LiMgIr4Sn4 (Pmm2, No. 25), -1.5% biaxial strain in the (001) plane
functional: PET-MAD-S 1.6 (machine-learned potential)
strain-induced change in total energy: 4.780 meV/atom
mean biaxial stress (tension positive): -2.813 GPa

Zr2TiCo2Si3 (Cmc2_1, No. 36), -1% biaxial strain in the (001) plane
functional: PET-MAD-S 1.6 (machine-learned potential)
strain-induced change in total energy: 2.848 meV/atom
mean biaxial stress (tension positive): -3.120 GPa

ordered Zr0.75Ti0.25O2 (I-42m, No. 121), -0.8% biaxial strain in the (001) plane
functional: PET-MAD-S 1.6 (machine-learned potential)
strain-induced change in total energy: 2.241 meV/atom
mean biaxial stress (tension positive): -4.125 GPa

YScAu2Cd2 (P4/mmm, No. 123), +3% biaxial strain in the (110) plane
functional: SevenNet-0 (machine-learned potential)
strain-induced change in total energy: 13.12 meV/atom
mean biaxial stress (tension positive): 3.054 GPa

Na2Ba2UO2S4 (P-1), +4.5% biaxial strain in the (001) plane, other dimensions held
functional: PET-OMat-S (machine-learned potential)
strain-induced change in total energy: 21.21 meV/atom
mean biaxial stress (tension positive): 2.784 GPa

Ag5Au2 (I4/mmm), +2% biaxial strain in the (100) plane, other dimensions held
functional: SevenNet-l3i5 (machine-learned potential)
strain-induced change in total energy: 9.593 meV/atom
mean biaxial stress (tension positive): 4.017 GPa

Ag2VPO6 (C2/m), -1% biaxial strain in the (100) plane
functional: r²SCAN
strain-induced change in total energy: 1.815 meV/atom
mean biaxial stress (tension positive): -2.016 GPa

RhPd8 (I4/mmm, No. 139), +2.25% biaxial strain in the (001) plane
functional: GFN1-xTB (tight binding)
strain-induced change in total energy: 0.960 meV/atom
mean biaxial stress (tension positive): 0.758 GPa

AgCu2In5 (Cm), -1.6% biaxial strain in the (001) plane
functional: HSE06
strain-induced change in total energy: 3.271 meV/atom
mean biaxial stress (tension positive): -1.306 GPa

Na2O (Fd-3m), +1% biaxial strain in the (111) plane
functional: r²SCAN
strain-induced change in total energy: 0.508 meV/atom
mean biaxial stress (tension positive): 0.201 GPa

ScO2 (C2/m, No. 12), -2.4% biaxial strain in the (001) plane
functional: r²SCAN
remark: doubtful: two programs disagree under PBEsol
strain-induced change in total energy: 12.94 meV/atom

AgPtCu2 (P2/c, No. 13), +2% biaxial strain in the (001) plane, other dimensions held
functional: PET-MAD-S 1.6 (machine-learned potential)
strain-induced change in total energy: 11.16 meV/atom
mean biaxial stress (tension positive): 5.921 GPa

C2Cl4N3P (Cmcm, No. 63), +0.75% biaxial strain in the (010) plane
functional: LDA
strain-induced change in total energy: 0.174 meV/atom
mean biaxial stress (tension positive): 0.200 GPa

FeCo7 (Fm-3m, No. 225), +2% biaxial strain in the (001) plane, other dimensions held
functional: CHGNet 0.3.0 (machine-learned potential)
strain-induced change in total energy: 6.697 meV/atom
mean biaxial stress (tension positive): 5.206 GPa

CuFeS2 (I-4), +4.5% uniaxial strain along [001]
functional: SevenNet-0 (machine-learned potential)
strain-induced change in total energy: 3.386 meV/atom
tension-positive uniaxial stress: 1.401 GPa

HgTe (F-43m), -3% biaxial strain in the (110) plane
functional: PBEsol
strain-induced change in total energy: 13.06 meV/atom
mean biaxial stress (tension positive): -2.035 GPa

AuAsS (Pca2_1, No. 29), -1.5% biaxial strain in the (001) plane
functional: rev-vdW-DF2
strain-induced change in total energy: 3.612 meV/atom
mean biaxial stress (tension positive): -1.736 GPa

CrAl3 (I4/mmm, No. 139), -2% uniaxial strain along [001]
functional: PBEsol
remark: not the ground state
strain-induced change in total energy: 3.421 meV/atom
tension-positive uniaxial stress: -3.577 GPa

Pt3Ag5 (Cmmm, No. 65), +6.75% shear strain between [100] and [010]
functional: EAM (force field)
strain-induced change in total energy: 11.94 meV/atom
shear stress τ: 3.719 GPa

In2B4PSb5 (P3m1, No. 156), +0.75% biaxial strain in the (0001) plane
functional: r²SCAN+rVV10
remark: doubtful
strain-induced change in total energy: 1.213 meV/atom

B20 CoGe (P213), -0.75% biaxial strain in the (111) plane
functional: optPBE-vdW
strain-induced change in total energy: 1.274 meV/atom
mean biaxial stress (tension positive): -2.106 GPa

gamma′-TaCo3, +3% uniaxial strain along [111], other dimensions held
functional: PET-OMAD-S (machine-learned potential)
strain-induced change in total energy: 15.97 meV/atom
tension-positive uniaxial stress: 13.71 GPa

Bi2Se3 (P31c, No. 159), +1% biaxial strain in the (10-10) plane
functional: GFN1-xTB (tight binding)
strain-induced change in total energy: 1.183 meV/atom
mean biaxial stress (tension positive): 0.720 GPa

3R-LaCuO2, +3% biaxial strain in the (11-20) plane, other dimensions held
functional: r²SCAN
strain-induced change in total energy: 24.86 meV/atom
mean biaxial stress (tension positive): 6.865 GPa

TiMnCoGa (F-43m), -2.4% biaxial strain in the (001) plane, other dimensions held
functional: MACE-MPA-0 (machine-learned potential)
strain-induced change in total energy: 16.04 meV/atom
mean biaxial stress (tension positive): -8.979 GPa

spinel ZnGa2O4 (Fd-3m), -0.8% uniaxial strain along [001]
functional: GFN1-xTB (tight binding)
strain-induced change in total energy: 0.141 meV/atom
tension-positive uniaxial stress: -0.485 GPa

ordered Ga0.6Al0.4P0.8Sb0.2 (Imm2, No. 44), +4.5% biaxial strain in the (001) plane
functional: PET-OMAD-S (machine-learned potential)
strain-induced change in total energy: 26.05 meV/atom
mean biaxial stress (tension positive): 4.038 GPa

HgZn5S5Se (P3m1), -1.6% uniaxial strain along [0001]
functional: LDA
strain-induced change in total energy: 2.059 meV/atom
tension-positive uniaxial stress: -1.953 GPa

Cs4Pb4I3Cl9 (Pm), +1% biaxial strain in the (100) plane
functional: PET-OMat-S (machine-learned potential)
strain-induced change in total energy: 0.438 meV/atom
mean biaxial stress (tension positive): 0.177 GPa

ZrPt2Se6 (C2/m, No. 12), +2.4% biaxial strain in the (001) plane, other dimensions held
functional: PET-MAD-S 1.6+D3(BJ) (machine-learned potential)
strain-induced change in total energy: 7.859 meV/atom
mean biaxial stress (tension positive): 2.207 GPa

ordered CdS0.5Se0.25Te0.25 (P3m1, No. 156), -3% uniaxial strain along [0001]
functional: LDA
strain-induced change in total energy: 4.729 meV/atom
tension-positive uniaxial stress: -1.764 GPa

Ba4PbSeI2 (P2/m), -4.5% biaxial strain in the (001) plane
functional: WC
strain-induced change in total energy: 18.46 meV/atom
mean biaxial stress (tension positive): -1.666 GPa